Simulation summary

[r²SCAN] LiRh₂Al [Fm-3m, cubic], (331) surface plane: work function φ = 4.12 eV